crystal & system & functional & remark & result \\
\hline
Ru(CH3C(O)CC(CH3)O)(acac)(CO)2 adsorbed on Al-terminated RuAl(100) & acac: acetylacetonate & optB88-vdW//rev-vdW-DF2 & the same calculation in rev-vdW-DF2 missed its lab check; a bond is so stretched that an adsorbate may be little more than its pieces & formation energy (against Ru(s), CH4(g), H2O(g) and H2(g)) 8.88 eV \\
V_O in amorphous In-Ga-O (In:Ga = 2:1 at. ratio) & averaged over sites, E$_{F}$ = CBM, ½O$_{2}$ reference & HSE06 & a learned potential made the glass; not checked against measurements & formation energy (charge +2) 2.50 eV \\